Cu [Fm-3m], neutral O interstitial, 27-atom cell, from the pure elements by PBE (remark: doubtful: it includes the strain energy of another functional's geometry) => defect formation enthalpy ΔH_f 1.00 eV
Ga2TeS [R3m] by PET-OMat-S+D3(BJ) (machine-learned potential) (remark: without LO-TO splitting) => top zone-centre optical mode 303 1/cm